r²SCAN predicts that monoclinic MnIr5 (Cm, #8) has a magnetic moment per atom of 0.0 μB per atom.
r²SCAN predicts that orthorhombic Na2Ca2(CO3)3 (Amm2, #38) has a formation enthalpy of -2.2 eV per atom.